DFT results

## gas-phase TS for protolytic formation of BBrI2 from BBr2I and HI with release of HBr, singlet path
ωB97X-D3(BJ) results
B-Br distance (breaking bond): 2.13 Å
B-Br Mayer bond order (breaking bond): 0.87
H-I distance (breaking bond): 1.87 Å
H-I Mayer bond order (breaking bond): 0.52
B-I distance (forming bond): 2.33 Å
B-I Mayer bond order (forming bond): 0.85